DFT results

We ran r2SCAN+rVV10 on monoclinic PuO2(SeO3) in P2_1/m, monoclinic and found that its site-resolved magnetic moment (Pu) is 1.63 Bohr magnetons.

We ran r2SCAN on YbIrO3 in Cmcm and found that its site-resolved magnetic moment (Yb) is 0.71 Bohr magnetons and its site-resolved magnetic moment (Ir) is 0.14 Bohr magnetons.

We ran r2SCAN+rVV10 on K6TcAs4 in P63mc and found that its site-resolved magnetic moment (Tc) is 0.61 Bohr magnetons.

We ran r2SCAN on orthorhombic Fe3B in Cmcm, orthorhombic and found that its site-resolved magnetic moment (B) is -0.21 Bohr magnetons.

We ran r2SCAN+U on cubic Li3Mn4PaO12 in Im-3, cubic and found that its site-resolved magnetic moment (Mn) is 2.60 Bohr magnetons and its site-resolved magnetic moment (Pa) is 0.04 Bohr magnetons.

When orthorhombic ZrTiMn in Imma, orthorhombic is calculated with r2SCAN, the site-resolved magnetic moment (Zr) is -0.73 Bohr magnetons, the site-resolved magnetic moment (Ti) is -0.80 Bohr magnetons and the site-resolved magnetic moment (Mn) is 3.29 Bohr magnetons.

We ran r2SCAN+rVV10 on monoclinic La5CeP6 in C2/m, monoclinic and found that its site-resolved magnetic moment (Ce) is 0.80 Bohr magnetons.

We ran r2SCAN on tetragonal Zr2TaPd9 in P4/mmm, tetragonal and found that its site-resolved magnetic moment (Ta) is 0.30 Bohr magnetons.

When Rb3CeSc2Se6 in C2/m is calculated with r2SCAN+rVV10, the site-resolved magnetic moment (Ce) is 1.01 Bohr magnetons.

We ran r2SCAN on tetragonal CaRh2IrC in P4/mmm, tetragonal and found that its site-resolved magnetic moment (Rh) is 0.08 Bohr magnetons.

When trigonal LiTl3Mn2Br9 in P-3m1, trigonal is calculated with r2SCAN+U+rVV10, the site-resolved magnetic moment (Mn) is 4.28 Bohr magnetons.

When cubic ZrFe10B3 in Fm-3m, cubic is calculated with r2SCAN, the site-resolved magnetic moment (Zr) is -0.49 Bohr magnetons and the site-resolved magnetic moment (B) is -0.22 Bohr magnetons.